Computed values

CaF2-type NiSi₂, point defect Ti_Si, 1 in 16 / HSE / density of states within about 0.4 eV of the Fermi level: 0.230 states/eV per atom
Sr₂AgSn₅ (space group I4mm), neutral point defect Hᵢ, 32-atom cell / MS-PBEl / density of states within about 0.4 eV of the Fermi level: 0.387 states/eV per atom
TiAgZn₆ (space group P4/mmm), point defect Li_Zn (next to 2 Ag, 2 Ti and 8 Zn), 1 in 24 / GGA-PBEsol / density of states within about 0.4 eV of the Fermi level: 0.366 states/eV per atom
Y₇Pt₂Se₂ (space group Imm2) / GGA-PBEsol / density of states within about 0.4 eV of the Fermi level: 0.842 states/eV per atom